DFT results

r2SCAN+rVV10 run on rearranged fluorinated (-111)-oriented monoclinic ZrO2 surface with F, after adsorption of 6.0 × 10¹⁴ HF molecules/cm², lateral cell area of 1.33 nm² (remark: a rebuilt layer, which a real surface needn't reach; from a provisional projection) finished: mean ICOHP of the intact O–Zr back bonds before modification, for surface O bonded to 1 H of the added atoms = -4.75 eV, average O-Zr back-bond ICOHP after surface modification (unbroken bonds, surface O with 1 added H) = -3.80 eV